Computed values

Task: estimate the DFT-LDA result for CaPPd2Si in I4mm, tetragonal (lattice parameters set to CaPd2PAs values).
Answer: calculated bandgap energy 0.0 eV

Task: estimate the SCAN result for In2SSeTe in P2_1/m, monoclinic.
Answer: calculated bandgap energy 0.2 eV

Q: What does rVV10 give for ClHgI2 in P1, triclinic?
A: The B_0 is 13 GPa.

Task: estimate the r2SCAN meta-GGA result for CuHfZn4 in P6/mmm, hexagonal (lattice parameters set to HfPdZn4 values).
Answer: avg. NN distance r_NN 2.595 Å and average distance from the Cu site to its 14 nearest neighbors 2.826 Å

Task: estimate the PBEsol+DMFT result for Zr3Mo3N4 in R32.
Answer: calculated bandgap energy 0.0 eV

Task: estimate the r2SCAN meta-GGA result for Ge2MgS2Se in Immm, orthorhombic (remark: without LO-TO splitting).
Answer: highest Γ-point phonon frequency 229 cm⁻¹

Task: estimate the r2SCAN meta-GGA result for AgGaPd2 in P4/mmm, tetragonal.
Answer: D(E) averaged from about 0.4 eV below to about 0.4 eV above E_F 0.283 states/eV per atom and highest Γ-point phonon frequency of the simulation cell 220.4 cm⁻¹

Task: estimate the GGA-PBEsol result for As2BaSc2 in I4/mmm, tetragonal.
Answer: ΔH_f -1.1 eV/atom

Task: estimate the HSE06 hybrid DFT result for Bi4CdGa4Te in R3m, rhombohedral ((11-20) biaxial strain, ε_∥ = +3%, ε_⊥ = 0).
Answer: strain energy 16.63 meV/atom and avg. in-plane stress (+ = tension) 2.573 GPa

Task: estimate the r2SCAN meta-GGA result for silica in P2_1, monoclinic (at p = 16 GPa).
Answer: ε(0) 5
As measured, SiO2 (amorphous, silica glass) at ambient pressure has a static permittivity of 3.8 (298 K).

Q: What does GGA-PBEsol give for GeSi4Sn in P3m1, trigonal?
A: The average volume per atom is 23 Å^3/atom.

Q: What does DFT-LDA give for paramontroseite vanadium dioxide?
A: The D(E) averaged from about 0.4 eV below to about 0.4 eV above E_F is 0.612 states/eV per atom, the spin polarization ratio near the Fermi energy is 64.21 % and the largest atomic spin magnetic moment is 0.974 Bohr magnetons.

Task: estimate the PET-MAD-S 1.6 (machine-learned potential) result for C3In2N6 in R-3c, rhombohedral.
Answer: ΔH_f -0.1 eV/atom

Q: What does GGA-PBEsol give for KS5Tl in Cm, monoclinic?
A: The hole effective mass m_h* harmonically averaged over directions is 1.358 m₀, the Voigt–Reuss–Hill shear modulus is 7.38 GPa, the Young's modulus (Voigt–Reuss–Hill average) is 18.29 GPa, the ν (Hill average) is 0.239 and the polycrystalline longitudinal elastic wave velocity v_l is 2.409 km/s.

Task: estimate the WC result for Cu5La in F-43m, cubic.
Answer: D(E) averaged from about 0.2 eV below to about 0.2 eV above E_F 0.508 states/eV per atom

Task: estimate the r²SCAN+SOC result for TiPt2Ga in P63/mmc.
Answer: average volume per atom 16 Å^3/atom